{"formula": "gaseous Se(SiH3)Cl⁺", "case": "doublet, cation of: chloro(silyl)selenium", "xc": "ωB97X-D3(BJ)", "interatomic distance d(Se-Si) [Å]": 2.396, "interatomic distance d(Se-Cl) [Å]": 2.075, "Cl-Se-Si bond angle [°]": 97}